CoIn3Lu2 (space group P63/mmc), non-spin-polarized by GGA-PBE → density of states within about 0.4 eV of the Fermi level 0.669 states/eV per atom
Hf2Ni3Si4 (space group Cmce) by PW91 → density of states within about 0.4 eV of the Fermi level 0.401 states/eV per atom
barium iron niobate (Ba2FeNbO6) (space group P4/mmm), ferromagnetic (100) planes stacked antiferromagnetically by GGA-PBE → density of states within about 0.4 eV of the Fermi level 0.172 states/eV per atom, largest spin moment on one atom 3.514 μB, energy relative to the ferromagnetic start -27.09 meV per Fe atom
ReSiTa (space group Ima2), under biaxial strain of +1.5% in the (100) plane, other dimensions fixed by GGA-PBEsol → density of states within about 0.4 eV of the Fermi level 0.495 states/eV per atom, energy relative to the unstrained cell 12.07 meV/atom, mean in-plane stress, positive in tension 8.681 GPa
HgMgO3Sn (space group Pmm2), at p = 12 GPa by GGA-PBE (remark: doubtful) → density of states within about 0.4 eV of the Fermi level 0.097 states/eV per atom
Co7Fe9 (space group Pm-3m), -2.4% axial strain in the [110] direction by GGA-PBE → density of states within about 0.4 eV of the Fermi level 0.640 states/eV per atom, spin polarisation near the Fermi level -45.06 %, largest spin moment on one atom 2.753 μB, uniaxial stress, positive in tension -6.434 GPa
Al16Hf3Sr3 (space group C2/m), (001) in-plane biaxial strain of -3% by AM05 → density of states within about 0.4 eV of the Fermi level 0.369 states/eV per atom
CN6Ti7 (space group R-3m), +2.4% [0001] uniaxial strain, lateral dimensions fixed by GGA-PBE → density of states within about 0.4 eV of the Fermi level 0.417 states/eV per atom, energy relative to the unstrained cell 8.092 meV/atom, uniaxial stress, positive in tension 11.27 GPa
ClN2VZr (space group F222) by GGA-PBEsol (remark: doubtful) → density of states within about 0.4 eV of the Fermi level 0.481 states/eV per atom
Si5Sn2 (space group R3m) by GGA-PBE → density of states within about 0.4 eV of the Fermi level 0.124 states/eV per atom
Co3O6PdPt2 (space group C2/m) by r²SCAN+rVV10 (remark: doubtful) → density of states within about 0.4 eV of the Fermi level 0.195 states/eV per atom
S6Se2TiW3 (space group Imm2) by GFN1-xTB (tight binding) → density of states within about 0.4 eV of the Fermi level 0.441 states/eV per atom
Co2Ge6Mn3Ni (space group Cmmm) by GGA-PBEsol → density of states within about 0.4 eV of the Fermi level 0.640 states/eV per atom, spin polarisation near the Fermi level 17.84 %, largest spin moment on one atom 1.720 μB
Ga3Li3NbO8 (space group R-3m) by GGA-PBE (remark: doubtful) → density of states within about 0.4 eV of the Fermi level 0.244 states/eV per atom
C3NbTaTi (space group P-3m1), at p = 8 GPa by GGA-PBEsol → density of states within about 0.4 eV of the Fermi level 0.307 states/eV per atom
WTaSe2Te2 (space group P3m1) by rev-vdW-DF2 (remark: doubtful) → density of states within about 0.4 eV of the Fermi level 0.456 states/eV per atom
AuSn3Zr5 (space group P63/mcm) by optB88-vdW → density of states within about 0.4 eV of the Fermi level 0.785 states/eV per atom
Si4WZr (space group P2) by GGA-PBEsol → density of states within about 0.4 eV of the Fermi level 0.279 states/eV per atom
Co3IrSi8 (space group C2/m) by RPBE → density of states within about 0.4 eV of the Fermi level 0.351 states/eV per atom
V3O4 (space group Fd-3m), +1.2% biaxial strain in the (001) plane by AM05 → density of states within about 0.4 eV of the Fermi level 0.878 states/eV per atom, spin polarisation near the Fermi level 60.04 %, largest spin moment on one atom 2.164 μB
MoS6V2 (space group P42/mnm), at p = 5 GPa by r²SCAN+rVV10 → density of states within about 0.4 eV of the Fermi level 0.662 states/eV per atom
As3CNb4 (space group P3m1) by MS2 → density of states within about 0.4 eV of the Fermi level 0.499 states/eV per atom
Hf3Te10Ti2 (space group P-3m1) by PBE+D3(BJ) → density of states within about 0.4 eV of the Fermi level 0.388 states/eV per atom
Ga4NbSb4Sc2V (space group C222) by WC → density of states within about 0.4 eV of the Fermi level 0.521 states/eV per atom
Al6BaHfNi4 (space group P6/mmm) by revPBE → density of states within about 0.4 eV of the Fermi level 0.588 states/eV per atom
Al10NbTa (space group P312), (0001) in-plane biaxial strain of +1.5% by rev-vdW-DF2 (remark: doubtful) → density of states within about 0.4 eV of the Fermi level 0.472 states/eV per atom
C7Ge5 (space group P3m1), (0001) in-plane biaxial strain of -1% by rVV10 → density of states within about 0.4 eV of the Fermi level 0.146 states/eV per atom, energy relative to the unstrained cell 2.872 meV/atom, mean in-plane stress, positive in tension -3.916 GPa
Pt2Mo2SeTe7 (space group Pm) by optB88-vdW → density of states within about 0.4 eV of the Fermi level 0.433 states/eV per atom
HfN2Zr (space group P4mm), (001) in-plane biaxial strain of +2% by GGA-PBEsol (remark: doubtful) → density of states within about 0.4 eV of the Fermi level 0.318 states/eV per atom, energy relative to the unstrained cell 17.38 meV/atom
N2TaV (space group P-6), at p = 1.5 GPa by DFT-LDA → density of states within about 0.4 eV of the Fermi level 0.219 states/eV per atom
Li3Co4O4F3 (space group I4/mmm) by DFT-LDA → density of states within about 0.4 eV of the Fermi level 0.803 states/eV per atom, spin polarisation near the Fermi level -75.65 %, largest spin moment on one atom 2.521 μB
S8TaTi2V (space group Cmm2), (100) in-plane biaxial strain of +1.5% by r²SCAN → density of states within about 0.4 eV of the Fermi level 0.369 states/eV per atom, spin polarisation near the Fermi level 69.90 %, largest spin moment on one atom 1.479 μB